Computed values

reaction Hf(MeCp)(NH2)* → Hf(MeCp)* + NH2* on Hf/N-terminated HfN(100) by rev-vdW-DF2 (remark: this method missed its lab check) -> transition-state energy relative to the adsorbed reactant 1.48 eV
unsupported (-111) nanosheet comprising 6 cationic layers of m-ZrO2 (P21/c), with 2 H2O taken up on each face, doped with 2 N for O and 1 O vacancy per 44 Å² cell, dopants in the second cation layer by PBEsol on r²SCAN+rVV10 geometries (remark: not checked against measurements) -> solution energy with NH3 consumed and H2O released 2.834 eV per N